DFT results

| Compound | Case | Theory | Remark | Net moment [μB/atom] |
|---|---|---|---|---|
| NiPS3 | sheet | PBEsol+U | not the ground state | 0.40 |